{"compound": "gas-phase reaction Rh(acac)(C2H4)2 → Rh(C2H4)2 + acac", "system": "acac: acetylacetonato", "method": "CCSD(T)//PBE0-D3(BJ)", "remark": "not checked against measurements", "bond dissociation enthalpy, ΔH_298 [kJ/mol]": 381.3}
{"compound": "the gas-phase reaction SiI(NMe2)3 → SiI(NMe2)2 + NMe2", "method": "ωB97M(2)//PBE0-D3(BJ)", "remark": "not checked against measurements", "bond dissociation enthalpy, ΔH_298 [kJ/mol]": 405.5}
{"compound": "gas-phase reaction ZnH(NEtMe) → ZnH + NEtMe", "method": "ωB97M(2)//PBE0-D3(BJ)", "remark": "not checked against measurements", "bond dissociation enthalpy, ΔH_298 [kJ/mol]": 306.5}
{"compound": "the gas-phase reaction GaCl(NH2)2 → GaCl(NH2) + NH2", "method": "ωB97M-V//PBE0-D3(BJ)", "remark": "not checked against measurements", "bond dissociation enthalpy, ΔH_298 [kJ/mol]": 368.6, "reaction free energy at 298 K and 1 bar [kJ/mol]": 320, "reaction free energy at 500 K and 1 bar [kJ/mol]": 287, "reaction free energy at 700 K and 1 bar [kJ/mol]": 255}
{"compound": "gas-phase reaction RhCl(cod) → Rh(cod) + Cl", "system": "cod: 1,5-cyclooctadiene", "method": "ωB97M-V//PBE0-D3(BJ)", "remark": "not checked against measurements", "bond dissociation enthalpy, ΔH_298 [kJ/mol]": 395.7, "reaction free energy at 298 K and 1 bar [kJ/mol]": 356, "reaction free energy at 500 K and 1 bar [kJ/mol]": 327, "reaction free energy at 700 K and 1 bar [kJ/mol]": 298}
{"compound": "gas-phase reaction Hf(iPr)(OMe)3 → Hf(OMe)3 + iPr", "method": "PBE0-D3(BJ)", "remark": "not checked against measurements", "bond dissociation enthalpy, ΔH_298 [kJ/mol]": 265.3, "entropy of reaction, ΔS_rxn (T = 298 K, P = 1 bar) [J/(mol K)]": 214}
{"compound": "gas-phase reaction BMe2F → BMe2 + F", "method": "ωB97M-V//PBE0-D3(BJ)", "remark": "not checked against measurements", "bond dissociation enthalpy, ΔH_298 [kJ/mol]": 712.9, "reaction free energy at 298 K and 1 bar [kJ/mol]": 670, "reaction free energy at 500 K and 1 bar [kJ/mol]": 639, "reaction free energy at 700 K and 1 bar [kJ/mol]": 608}
{"compound": "gas-phase reaction Zn(nPr)2 → Zn(nPr) + nPr", "method": "PBE0-D3(BJ)", "remark": "the same calculation in ωB97M-V missed its lab check", "bond dissociation enthalpy, ΔH_298 [kJ/mol]": 267.1, "entropy of reaction, ΔS_rxn (T = 298 K, P = 1 bar) [J/(mol K)]": 199}
{"compound": "gas-phase reaction GaMe2Br → GaMeBr + Me", "method": "CCSD(T)//PBE0-D3(BJ)", "remark": "not checked against measurements", "bond dissociation enthalpy, ΔH_298 [kJ/mol]": 314.3}
{"compound": "gas-phase reaction BCl2(NMe2) → BCl2 + NMe2", "method": "r2SCAN-D4//PBE0-D3(BJ)", "remark": "not checked against measurements", "bond dissociation enthalpy, ΔH_298 [kJ/mol]": 483.1}
{"compound": "the gas-phase reaction AgEt → Ag + Et", "method": "PBE0-D3(BJ)", "bond dissociation enthalpy, ΔH_298 [kJ/mol]": 149.7, "entropy of reaction, ΔS_rxn (T = 298 K, P = 1 bar) [J/(mol K)]": 132}
{"compound": "the gas-phase reaction BBr3(OMe2) → BBr3 + Me2O", "method": "r2SCAN-D4//PBE0-D3(BJ)", "remark": "this method missed its lab check", "bond dissociation enthalpy, ΔH_298 [kJ/mol]": 48.0}